Computed values

HSE06+D3(BJ) gives In$_{2}$Ga$_{2}$Se$_{3}$Te (space group Cm) (+2% (100) biaxial strain, out-of-plane dimension fixed) a calculated bandgap energy of 0.85 eV.